Calculated properties

GFN1-xTB (tight binding) gives Si$_{5}$CGe$_{4}$ in No. 160 (+2% [0001] uniaxial strain) a DOS within ~0.2 eV of E$_{F}$ of 0.074 states/eV per atom, a ΔE vs. the undeformed cell of 3.782 meV atom⁻¹ and a uniaxial tensile stress (negative in compression) of 2.892 GPa.
DFT-r2SCAN predicts that trigonal Ta2NbMoP4 in P3m1, No. 156 ((0001) in-plane biaxial strain of +3%) has a DOS within ~0.2 eV of E$_{F}$ of 0.270 states/eV per atom, a ΔE vs. the undeformed cell of 25.46 meV atom⁻¹ and a direction-averaged in-plane stress σ$_{ip}$ (positive for tension) of 8.597 GPa.
DFT-PBEsol gives Heusler Ni$_{2}$MnGe in No. 225 (3 GPa) a DOS within ~0.2 eV of E$_{F}$ of 0.658 states/eV per atom, a mean carrier speed at the Fermi energy of 4.038 10⁵ m/s, a spin polarisation near the Fermi level of -25.98 % and a highest spin magnetic moment among all atomic sites of 3.208 Bohr magnetons.
DFT-PBE predicts that hexagonal close-packed Re ((11$\bar{2}$0) in-plane biaxial strain of +1%) has a DOS within ~0.2 eV of E$_{F}$ of 0.811 states/eV per atom, a ΔE vs. the undeformed cell of 5.988 meV atom⁻¹ and a direction-averaged in-plane stress σ$_{ip}$ (positive for tension) of 6.602 GPa.